Computed values

## near-interface interstitial H atom in the pseudomorphic Al0.5Ga0.5N-on-GaN(0001) stack, 6.3 Å inside the Al0.5Ga0.5N layer from interface 1, the (0001) Ga-polar face of GaN meeting Al0.5Ga0.5N, binds 1 Ga + 1 N when charged +1 and 2 Al + 1 Ga when charged -1
HISS results
remark: one site in one model; the H stays a proton, with its electrons on the stack's own atoms; its depth differs with its charge; the same calculation in HSE06 missed its lab check
effective correlation energy U (charge 0): -1.79 eV

## α-cristobalite SiO2(101) with 4.9 single silanols per nm², etch step (*CH2)2(*O)SiF + H(g) → (*CH2)2SiF• + *OH (H• breaking the Si-O back bond, from the O side; CH2 in place of two of the site's O neighbours), 1.63 nm² cell
HSE06-D3(BJ)//r2SCAN+rVV10 results
remark: not checked against measurements
adsorption energy before reaction (negative if bound): -0.05 eV
reaction energy (from the separated reactants to the product): 1.15 eV
reaction energy (from the separated reactants to the product, at the best site found): 0.87 eV

## Al(CH3)3* → Al(CH3)2* + CH3* on CH3-precovered (6.6 nm⁻²) Al/Co-terminated CoAl(110), supercell area of 0.91 nm²
harmonic transition-state theory on rev-vdW-DF2 results
remark: this method missed its lab check on clean surfaces' barriers; the layer rearranges into a higher form than its reference, and a lower one may exist; only an estimate, as no saddle converged; DFT didn't follow the whole path
log10 of the forward rate constant in s⁻¹ (200 °C): -8.5
log10 of the forward rate constant in s⁻¹ (300 °C): -5.3
log10 of the forward rate constant in s⁻¹ (400 °C): -3.1
log10 of the reaction probability per collision from the gas (300 °C, if the layer doesn't block it): -17.8

## zinc oxide (ZnO), Pb atom occupying a Zn lattice site, neutral defect, directionally averaged
PBEsol (partly with r2SCAN force constants) + T-matrix and Boltzmann transport results
remark: the same calculation in r2SCAN missed its lab check
lattice thermal conductivity at 300 K (1e17 defects/cm³): 46.2 W/(m K)
lattice thermal conductivity at 300 K (1e18 defects/cm³): 45.1 W/(m K)
lattice thermal conductivity at 300 K (1e19 defects/cm³): 39.1 W/(m K)
lattice thermal conductivity at 300 K (1e20 defects/cm³): 24.5 W/(m K)
lattice thermal conductivity at 300 K (1e21 defects/cm³): 8.85 W/(m K)

## *SiF2I2 → *SiF2I + *I on the Si/Ti-terminated Ti5Si3(0001) facet
RPBE//rev-vdW-DF2 results
remark: not checked against measurements; the program warned about an electronic state; an adsorbate has partly split
reaction energy (each species adsorbed separately): -1.87 eV

## reaction Ir(cod)(Cp)* → Ir(cyclo[CCHCHCHCH])(cod)* + H* on Ir(111) precovered with 5.6 CO per nm², 1.61 nm² cell, cod: 1,5-cyclooctadiene
harmonic transition-state theory on optB88-vdW//rev-vdW-DF2 results
remark: the same calculation in rev-vdW-DF2 missed its lab check on clean surfaces' barriers; the barrier may be too low, as DFT didn't follow the whole path; may be too fast, as any rise to the separated fragments isn't counted
log10 of the forward rate constant in s⁻¹ (200 °C): 12.9
log10 of the forward rate constant in s⁻¹ (300 °C): 12.9
log10 of the forward rate constant in s⁻¹ (400 °C): 12.8

## H3O⁺-mediated Al–O bond hydrolysis in AlCl2(H2O)–OAl(OH)2(H2O) (Al2O3 cluster model) in aqueous solution, 3 additional explicit water molecules, 1 M etchant, hydrolysis
ωB97M-V/SMD//B3LYP-D4 results
remark: this method missed its lab check; the metal has fewer neighbors than in many solids, so may react far more easily than its film; the metal may hold too few waters; ωB97M-V's barriers on metals are below measured ones; forms with a further bridge, which can be much lower, were left out
gas-phase electronic part of the Gibbs energy barrier at 25 °C: -8.3 kJ/mol
continuum solvation part of the Gibbs energy barrier at 25 °C: 50.6 kJ/mol
zero-point part of the Gibbs energy barrier at 25 °C: -7.2 kJ/mol
thermal enthalpy part of the Gibbs energy barrier at 25 °C: 1.5 kJ/mol
entropic (-TΔS) part of the Gibbs energy barrier at 25 °C: -4.7 kJ/mol

## SiH2CH3 adsorbed on Si-terminated tetragonal WSi2(112) precovered with 4.0 N(CH3)2 per nm², 1.24 nm² cell
r2SCAN+rVV10//rev-vdW-DF2 results
remark: the same calculation in rev-vdW-DF2 missed its lab check on clean surfaces
formation energy (against CH4(g), SiH4(g) and H2(g)): -0.20 eV

## WO3 [P21/c], interstitial Ru
HSE06 results
remark: a lower state may be missing; a less sure level; less sure for a partly filled d or f shell; an unsure finite-size correction; the host's gap is unsure; this method missed its lab check
transition level above valence band (+6/+5): 0.74 eV
transition level below conduction band (+6/+5): 2.43 eV

## interstitial O near the interface of orthorhombic HfO2(100) on amorphous SiO2, 0.5 Å into the amorphous SiO2 from interface 1, bonded to 1 Hf + 1 O at charge +1, bonded to 1 Hf + 1 Si at charge -2
r²SCAN results
remark: one site in one model; the same calculation in HSE06 missed its lab check
effective correlation energy U (charge 0): 0.19 eV
effective correlation energy U (charge -1): -0.65 eV

## exchange reaction In(CH3)3(g) + SiF4(g) → In(CH3)2F(g) + SiF3CH3(g)
ωB97X-D3(BJ) results
reaction entropy at 298 K and 1 bar: 5.4 J/(mol K)
zero-point contribution to the reaction enthalpy: 2.9 kJ/mol

## SiMe2Cl2 adsorbed on bare monoclinic ZrO2(-111), non-dissociative adsorption, θ = 0.75 nm⁻²
rev-vdW-DF2//r2SCAN+rVV10 results
remark: not checked against measurements; at best metastable, as a reacted form is lower in r2SCAN+rVV10
adsorption energy (negative if bound): -0.68 eV